First-principles data

formula  symmetry  case  functional  largest host-atom relaxation distance [Å]
tetragonal Sn$_2$ZrBa$_3$O$_9$  P4/mmm, #123  neutral Li interstitial (Li$_{i}$), 30 atoms per supercell  r2SCAN  0.349
monoclinic Al$_2$Ga$_2$GeO$_8$  C2/m, #12  neutral Cu interstitial (Cu$_{i}$), 26 atoms per supercell  PBE  0.155
sinoite (Si$_2$N$_2$O)  -  neutral H interstitial (H$_{i}$), 40 atoms per supercell  PBEsol  0.067
rhombohedral GaS  R$\bar{3}$m, #166  neutral Cu interstitial (Cu$_{i}$), 28 atoms per supercell  PBE+D3(BJ)  0.317
tetragonal Co$_6$TaTi  P4/mmm, #123  neutral H interstitial (H$_{i}$), 32 atoms per supercell  LDA  0.035
MnB2  P6/mmm  neutral N interstitial, 24-atom cell  PBEsol  0.254
trigonal ordered In$_{0.5}$Al$_{0.5}$N  P3m1, #156  neutral Li interstitial (Li$_{i}$), 36 atoms per supercell  r2SCAN  0.104
hexagonal BN  P$\bar{6}$m2, #187  neutral B self-interstitial (B$_{i}$), 36-atom simulation cell, -3% equibiaxial strain parallel to (0001)  rev-vdW-DF2  0.791
triclinic ordered InP$_{0.125}$Sb$_{0.875}$  P1, #1  neutral P self-interstitial (P$_{i}$), 32 atoms per supercell  PBEsol  1.664
orthorhombic PdSr$_2$O$_3$  Immm, #71  neutral vacancy on the O sublattice (V$_{O}$) (next to 1 Pd), 30-atom simulation cell, +3.6% equibiaxial strain parallel to (001)  PBE  0.250
CuPt-ordered In$_{0.5}$Ga$_{0.5}$As  -  neutral In self-interstitial (In$_{i}$), 28 atoms per supercell  PBEsol  1.593
ZrTi2N3  P-3m1  neutral N interstitial, 24-atom cell  PBEsol  0.642
cubic GaPt  P2$_1$3, #198  neutral Ga antisite on the Pt site (Ga$_{Pt}$), 32 atoms per supercell  PBE  0.154
Bi2O2Se  I4/mmm  neutral Bi interstitial, 25-atom cell  PBEsol  1.098
NiTeSe  P3m1  neutral H interstitial, 27-atom cell  r2SCAN+D3(BJ)  0.404
Ca2Pt3O8  R-3m  neutral O vacancy (4-fold site), 26-atom cell  LDA  0.120